First-principles data

gas-phase formation of SiH(OCH3)3 and HCl from SiHCl(OCH3)2 and CH3OH by protonolysis
functional: r²SCAN-D4//ωB97X-D3(BJ)
remark: the same calculation in ωB97M-V missed its lab check on activation energies
activation enthalpy at 298 K (from separated reactants, singlet path): 41.1 kJ/mol

tetragonal GeO2, N_O–N_O center, charge 0, spin 1, about C2h symmetry, nucleus: Ge with 5 O at 1.88 to 1.89 Å and 1 N at 1.94 Å, 1.94 Å from the atom with the most spin, mean of 2 alike
functional: r²SCAN on HSE06 geometries
quadrupole coupling eQVzz/h of ⁷³Ge: -14.7 MHz
net spin on the atom (in its Voronoi cell): -0.009 electrons